DFT results

Formula	Symmetry	Case	Theory	Remark	Result
MgSc5Se6	C2/m	neutral Se vacancy (site 2 of 2), 36-atom cell	HSE06	-	density of states within about 0.4 eV of the Fermi level 0.444 states/eV per atom
Al2InGaN4	I-4, #82	-	PBEsol	-	transverse speed of sound in a polycrystal 4.293 km/s; elastic Debye temperature 625.2 K
Y2Ir3Ga	R-3m	Ge substituting for Ga, 1 in 4	LDA	doubtful: it includes the strain energy of another functional's geometry	substitution energy -0.1 eV
Ca3PtNi8	R-3m	Sr substituting for Ca (20-fold site), 1 in 9	SOGGA	doubtful: it includes the strain energy of another functional's geometry	substitution energy 0.5 eV
Rb2MgMnF6	Fm-3m, #225	Au atom occupying a Mg lattice site, sublattice concentration 1/4	mBEEF	-	net spin moment of the cell 19 μB; largest spin moment on one atom 4.657 μB
Pd2Au3Sn2	C2/m, #12	(001)-oriented surface, 7.7 Å thin film	r2SCAN	-	work function 4.5 eV
RuAsSe	P21/c	(001) surface, 5.7 Å film	TASK	-	ionization energy 4.9 eV
Hf5Co4Pd	P4/mmm, #123	(110)-oriented surface, 8.8 Å thin film	PBEsol	-	magnetic moment 0.0 μB per atom
Y8CN3	R-3m, #166	neutral Y self-interstitial, 48-site supercell, all Δμ = 0 relative to the elemental phases	PBEsol	-	formation energy 3.7 eV
LiOH	P4/nmm, #129	neutral vacant H site, 24-site supercell, all Δμ = 0 relative to the elemental phases	r2SCAN+D3(BJ)	-	formation energy 3.1 eV
Y3CuO	Cmcm	-	HSE06	doubtful: it includes the strain energy of another functional's geometry	formation energy -1.3 eV per atom
Sn3P4	R-3m, #166	(11-20)-oriented surface, 6.1 Å thin film	HSE06	-	density of states within about 0.2 eV of the Fermi level 0.198 states/eV per atom
Sc4SbTe3	I4/mmm, #139	(100)-oriented surface, 11.6 Å thin film	r2SCAN+SOC	-	calculated band gap 0.0 eV
Ti3AlC2 MAX phase	-	Mg atom occupying a Ti lattice site (6-fold site), sublattice concentration 1/24	r2SCAN	-	substitution energy 3.6 eV
Ag3Zn3Al2	C2/m, #12	(010)-oriented surface, 9.1 Å thin film	HSE06	-	calculated band gap 0.0 eV
Sc2HfRu3	P-3m1, #164	Ni atom occupying a Ru lattice site (next to 1 Hf and 7 Sc), sublattice concentration 1/18	BEEF-vdW	doubtful: it includes the strain energy of another functional's geometry	substitution energy -0.2 eV
Zr2Cu2Ga3	P21/m	-	r2SCAN+SOC	doubtful: the average over energy may be far from the value at the Fermi level itself, and can even change the other way	density of states within about 0.4 eV of the Fermi level 0.343 states/eV per atom
HfTaPt2Si2	Pmn21	-	LDA	-	density of states within about 0.4 eV of the Fermi level 0.441 states/eV per atom; energy of mixing from HfPtSi and TaPtSi in the Pnma structure 4.661 meV/atom
Li4TeO5	P-1, #2	F atom occupying an O lattice site (site 5 of 5), sublattice concentration 1/20	HSE06	-	lattice constant a 5.131 Å; lattice constant b 5.297 Å; lattice constant c 7.727 Å; mean distance from the doped site to its 6 nearest neighbours 2.140 Å; change in volume per atom 2.840 %
Ti4NbRu5	P4/mmm	(110) surface, 4.3 Å film	r2SCAN	-	density of states within about 0.2 eV of the Fermi level 0.649 states/eV per atom
MgLaGa2Al	I-4m2, #119	-	PBEsol	-	formation energy -0.5 eV per atom
ordered Hf0.5Ti0.5N	P63/mmc, #194	(11-20)-oriented surface, 4.6 Å thin film	r2SCAN	-	calculated band gap 0.0 eV
RbO2F2	C2/m, #12	(100)-oriented surface, 13.3 Å thin film	HSE06	-	density of states within about 0.2 eV of the Fermi level 0.168 states/eV per atom
AgGaOS	P21/c	(001) surface, 5.8 Å film	r2SCAN	doubtful: it includes the strain energy of another functional's geometry	surface energy 0.5 J/m²